First-principles data

formula; system; functional; remark; (+1/0) charge transition level above the VBM of 4H-SiC [eV]; (0/-2) charge transition level above the VBM of 4H-SiC [eV]
O_i near SiO₂/4H-SiC on the polar (0001) and (0001̄) faces (model 3); 5.6 Å into the 4H-SiC from interface 1, the Si face, (0001), of 4H-SiC against SiO2, bonded to 1 C + 2 Si at charge +2, bonded to 4 Si at charge -2; HISS; "one site in one model; its depth differs with its charge; the same calculation in HSE06 missed its lab check"; 0.61; 3.10